Calculated properties

formula; space group; system; method; result
Ti5Fe4Rh; P4/mmm; (110) surface, 8.3 Å film; PBEsol; E_vac − E_F 4.5 eV
Mg2RhCoSb2; Ibam; -; MACE-MPA-0 (machine-learned potential); volume 19 A^3/atom
LiCaCl3; R3c; Y substituting for Ca, 1 in 6; HSE06; "computed largest E_g near the Fermi energy 5.772 eV; computed E_LUMO − E_HOMO 1.198 eV; total spin magnetic moment of the cell 1 μB; maximum local spin moment 0.527 μB"
Ti2NbGe2; P4/mbm; (100) surface, 13.6 Å film; HSE06; mean density of states in a window of roughly ±0.2 eV centred on E_F 0.509 states/eV per atom